Computed values

Within r2SCAN, Sc2BiS [R-3m] is found to have a formation energy from the elements of -1.4 eV atom⁻¹.
Within the study of a defect (r2SCAN, against HSE06's band edges), H at an interstitial site (H_{i}) in HgAg2SiTe4 [I-42m] is found to have an E_form (mid-gap Fermi level, growth conditions favoring the defect) of 1.40 eV.
Within band alignment in G0W0 (on r2SCAN's bands), the (0 0 1) face of Hg4I7Br [P-1] is found to have an IP (G0W0) of 7.37 eV and a depth of the G0W0 conduction band minimum below the vacuum level at the most stable surface of 4.85 eV.
MnSmSi [P4/nmm] was studied in r2SCAN, where its modulus of elasticity in shear equals 59 GPa and its elastic modulus (E) equals 143 GPa.
RuNb4 [R-3m] was studied in r2SCAN, where its volume per atom equals 17 Å³/atom.
Within r2SCAN+rVV10, IrZr2 [I4/mcm] is found to have a modulus of elasticity in shear of 34 GPa and an elastic modulus (E) of 95 GPa.
Within r2SCAN, TiBe15Si16As32 [I-4] (remark: the magnetic order is undecided) is found to have a net magnetization of 0.0 Bohr magnetons per atom.
IrZn15 [P-6m2] was studied in revTPSS, where its volume per atom equals 14 Å³/atom.